DFT results

Stillinger-Weber (force field) gives ordered Cd$_{0.6}$Hg$_{0.4}$Te [Imm2] a lowest optical phonon at the zone centre (negative if imaginary) of 37.83 cm⁻¹. SevenNet-l3i5 (machine-learned potential) predicts that ScTi$_2$FeO$_6$ [R3] has a lowest optical phonon at the zone centre (negative if imaginary) of 134.4 cm⁻¹. AM05 gives wurtzite CdO [P6$_3$mc] (ε = +2% along [11-20], all other strain components zero) a lowest optical phonon at the zone centre (negative if imaginary) of 60.44 cm⁻¹. GGA-PBEsol gives Ce$_2$MnIr$_4$As$_3$ [P-4m2] (remark: not the ground state) a lowest optical phonon at the zone centre (negative if imaginary) of 61.17 cm⁻¹. PET-OMat-S (machine-learned potential) predicts that HfTi3CrC5 [R3m] has a lowest optical phonon at the zone centre (negative if imaginary) of 88.07 cm⁻¹. HSE06 gives RhCd$_3$Cu$_4$ [I4/mmm] a lowest optical phonon at the zone centre (negative if imaginary) of 66.03 cm⁻¹. PET-MAD-S 1.6 (machine-learned potential) gives YScZn6 [P4/mmm] a lowest optical phonon at the zone centre (negative if imaginary) of -46.63 cm⁻¹. AM05 gives Au$_2$Pb [Fd-3m] ((001) biaxial strain, ε = -1.5%) a lowest optical phonon at the zone centre (negative if imaginary) of -26.28 cm⁻¹. SevenNet-0 (machine-learned potential) gives a freestanding sheet of SnSe (both in-plane lattice constants changed by +6%) a lowest optical phonon at the zone centre (negative if imaginary) of 41.74 cm⁻¹. SevenNet-l3i5+D3(BJ) (machine-learned potential) gives BaAgNaSe2 [Cmme] a lowest optical phonon at the zone centre (negative if imaginary) of -115.7 cm⁻¹. PET-OMat-S (machine-learned potential) gives Zr2NbB6 [R-3m] a lowest optical phonon at the zone centre (negative if imaginary) of 209.6 cm⁻¹. GGA-PBEsol predicts that Co$_2$AgSn$_4$ [R-3m] has a lowest optical phonon at the zone centre (negative if imaginary) of 77.37 cm⁻¹.